Computed values

At the DFT-PBEsol level, a Co_Cu center (site 1 of 2) in PtNiCu2 in I-4m2, no. 119 (25% Co-doped) shows a lattice constant a of 3.639 Å, a lattice constant c of 7.249 Å, a mean distance from the doped site to its 12 nearest neighbours of 2.568 Å and a change in volume per atom of -0.802 %.